DFT results

Hf6IrSb2 (P31m), Bi-on-Sb substitution (BiSb), 1 in every 6 substituted / TM (remark: doubtful: it includes the strain energy of another functional's geometry) / substitutional energy: 1.10 eV
Zr5GeSb3 (P63/mcm), Ga-on-Ge substitution (GaGe), 1 in every 4 substituted / r2SCAN / substitutional energy: 0.11 eV
HfCuSn (P4/nmm), Zr-on-Hf substitution (ZrHf), 1 in every 8 substituted / r2SCAN (remark: doubtful: it includes the strain energy of another functional's geometry) / substitutional energy: -0.45 eV
D019 Ti3In (P63/mmc), Au-on-In substitution (AuIn), 1 in every 6 substituted / r2SCAN+SOC / substitutional energy: 0.04 eV
ZrF4 (I41/amd), Hf-on-Zr substitution (HfZr), 1 in every 8 substituted / LDA (remark: doubtful: it includes the strain energy of another functional's geometry) / substitutional energy: 0.04 eV
Ni3Sn (P63/mmc), Y-on-Sn substitution (YSn), 1 in every 6 substituted / PET-MAD-S 1.6 (machine-learned potential) / substitutional energy: -0.14 eV
ordered In0.625Ga0.375As (R3), Si-on-Ga substitution (SiGa), 1 in every 6 substituted / r2SCAN+SOC (remark: doubtful: it includes the strain energy of another functional's geometry) / substitutional energy: 1.19 eV
MnFe3PdNi (Pm), Co substituting for Pd, 1 in 6 / r2SCAN / substitutional energy: 0.27 eV
Hg4Zn2Se3Te3 (P3m1), Cd-on-Zn substitution (CdZn) (next to 4 Se), 1 in every 6 substituted / OFR2 (remark: doubtful: it includes the strain energy of another functional's geometry) / substitutional energy: -0.20 eV
Sc4RhPt2Pd (R-3m), Zn-on-Pt substitution (ZnPt), 1 in every 8 substituted / PBEsol / substitutional energy: 1.69 eV
ZrS3 (P21/m), Sn-on-Zr substitution (SnZr), 1 in every 8 substituted / LDA (remark: doubtful: it includes the strain energy of another functional's geometry) / substitutional energy: 5.08 eV
In3Ga2Al3As8 (Cm), Se-on-As substitution (SeAs) (site 4 of 8), 1 in every 24 substituted / PET-OMat-S+D3(BJ) (machine-learned potential) / substitutional energy: -0.15 eV
Ga3Al4P2As5 (R3m), Se-on-As substitution (SeAs) (site 1 of 5), 1 in every 15 substituted / HSE06 / substitutional energy: 0.84 eV
TiWP2 (P-3m1), Mo-on-W substitution (MoW), 1 in every 9 substituted / r2SCAN / substitutional energy: -0.45 eV
2H-WSe2, Si-on-W substitution (SiW), 1 in every 8 substituted / BEEF-vdW / substitutional energy: 3.58 eV
Ir4Zn3Si (I4/mmm), Cu-on-Zn substitution (CuZn) (14-fold site), 1 in every 12 substituted / r2SCAN / substitutional energy: 0.97 eV
TaCoGe (F-43m), Ir substituting for Co, 1 in 8 / r2SCAN+rVV10 / substitutional energy: -0.22 eV
AgBSe2, Ge substituting for B in a sheet, 1 in 8 / PBEsol / substitutional energy: 0.47 eV
TlOCl, S-on-Cl substitution (SCl) in a sheet, 1 in every 8 substituted / MACE-MPA-0 (machine-learned potential) / substitutional energy: 1.97 eV
Cu2CdGeS2Te2 (Fmm2), O-on-S substitution (OS), 1 in every 8 substituted / SevenNet-0 (machine-learned potential) / substitutional energy: -0.85 eV
CuBO2 (I-42d), Pb substituting for B, 1 in 10 / PBEsol / substitutional energy: 5.37 eV
BiGaTeO6 (P312), Al-on-Ga substitution (AlGa), 1 in every 6 substituted / HSE06 (remark: doubtful: it includes the strain energy of another functional's geometry) / substitutional energy: -3.03 eV
Mg2ZnO3 (P-3m1), Ag-on-Zn substitution (AgZn), 1 in every 4 substituted / r2SCAN / substitutional energy: 3.93 eV
In6P2AsSb3 (Pm), Bi-on-Sb substitution (BiSb) (site 3 of 3), 1 in every 6 substituted / HSE06 (remark: doubtful: it includes the strain energy of another functional's geometry) / substitutional energy: 0.48 eV